Computed values

## Ba5SrAuScHf2Ti2O18 in P3m1
HSE06 hybrid DFT results
calculated direct gap Eg^dir: 3.18 eV

## orthorhombic Ga3Sc2N5 in Cmc21, orthorhombic
r2SCAN meta-GGA results
average volume per atom: 12.5 Å^3/atom

## tetragonal BiSbOSeS in P4/nmm, tetragonal
r2SCAN+rVV10 results
average volume per atom: 22.1 Å^3/atom

## monoclinic TcVNaO5 in C2/c, monoclinic
r2SCAN meta-GGA results
magnetic moment: 0.00 μ_B/atom

## monoclinic Cs2Cm2O5 in C2/m, monoclinic
r2SCAN meta-GGA results
average volume per atom: 21.0 Å^3/atom

## trigonal GaCoMn (10-12) in P-3m1, trigonal
r2SCAN meta-GGA results
surface energy γ: 1.68 J m⁻²

## BiMnF6 in P-1
r2SCAN+U+rVV10 results
average volume per atom: 13.0 Å^3/atom

## Ca2HfMnC2N2 in P63/mmc
r2SCAN meta-GGA results
maximum atomic magnetic moment μ_max: 2.61 Bohr magnetons
magnetization: 0.00 T
spin polarization ratio at the Fermi energy (absolute value): 0.00 %
energy by which FM order is favored over the best competing order: -125 meV per magnetic atom

## rhombohedral BaZrB2O6 in R-3, rhombohedral
r2SCAN meta-GGA results
calculated band gap Eg: 4.87 eV

## orthorhombic Ga2YLaO6 in Pmn21, orthorhombic
r2SCAN+rVV10 results
ρ: 6.77 g/cc
decomposition energy (negative if stable): 25 meV/atom
cohesion energy: 6.22 eV per atom

## AcS2 in P-1
HSE06 hybrid DFT results
calculated direct gap Eg^dir: 2.28 eV

## monoclinic Pt3NiCoMo2 in P21/m, monoclinic
r2SCAN meta-GGA results
ρ: 15.05 g/cc
decomposition energy (negative if stable): 84 meV/atom
cohesion energy: 5.57 eV per atom
electronic density of states at the Fermi level N(EF): 0.68 per eV per atom

## Ra2LaNbO6 in C2/m, no spin
HSE06 hybrid DFT results
calculated direct gap Eg^dir: 4.56 eV
ρ: 7.81 g/cc

## SbB3O6 in C2
diffusion Monte Carlo on cohesion (with LDA's fixed nodes, against r2SCAN+rVV10) results
ΔE_coh (DMC − DFT): -0.16 eV per atom

## orthorhombic OsInBi2O7 in Amm2, orthorhombic
r2SCAN meta-GGA results
magnetic moment: 0.00 μ_B/atom

## trigonal WCo3N5 in P3m1, trigonal
r2SCAN meta-GGA results
average volume per atom: 9.8 Å^3/atom

## α-CF4
optB86b-vdW results
formation enthalpy: -1.93 eV per atom

## TiCr2Ir3 in P4/mmm
r2SCAN meta-GGA results
formation enthalpy: -0.42 eV per atom

## monoclinic Cu2C in P21/m, monoclinic
r2SCAN meta-GGA results
magnetic moment: 0.00 μ_B/atom

## hexagonal IrMn4Te5 in P63/mmc, hexagonal
r2SCAN meta-GGA results
ρ: 7.46 g/cc
decomposition energy (negative if stable): 149 meV/atom
cohesion energy: 3.54 eV per atom
electronic density of states at the Fermi level N(EF): 0.49 per eV per atom

## triclinic Cu2GeO5 in P-1, triclinic
r2SCAN meta-GGA results
magnetic moment: 0.00 μ_B/atom

## tetragonal Al2FeW2Si4 in I4/mmm, tetragonal
r2SCAN meta-GGA results
average volume per atom: 13.3 Å^3/atom

## hexagonal In3As5F12 in P63mc, hexagonal
r2SCAN+rVV10 results
ρ: 4.37 g/cc
decomposition energy (negative if stable): 150 meV/atom
cohesion energy: 3.71 eV per atom

## La2CoTiS5 in Cmc21
r2SCAN+rVV10 results
ρ: 4.97 g/cc
decomposition energy (negative if stable): 22 meV/atom
cohesion energy: 5.67 eV per atom

## Au4ZrO4 in P1
r2SCAN meta-GGA results
average volume per atom: 14.4 Å^3/atom

## triclinic NiW3 in P-1, triclinic
r2SCAN meta-GGA results
formation enthalpy: 0.03 eV per atom

## triclinic IrBaO4 in P1, triclinic
r2SCAN meta-GGA results
formation enthalpy: -1.58 eV per atom

## BiRh3S6 in P-1
r2SCAN+rVV10 results
formation enthalpy: -0.57 eV per atom

## hexagonal LiNO3 in P6322, hexagonal
r2SCAN meta-GGA results
calculated band gap Eg: 2.59 eV

## cotunnite SrF2
HSE06 hybrid DFT results
calculated band gap Eg: 9.42 eV

## CuCoInO4 in P-1
r2SCAN+U results
average volume per atom: 11.3 Å^3/atom

## tetragonal TiFe3N4 in I-42m, tetragonal
DFT (PBEsol) results
modulus of rigidity (G): 40 GPa
Young's modulus E: 115 GPa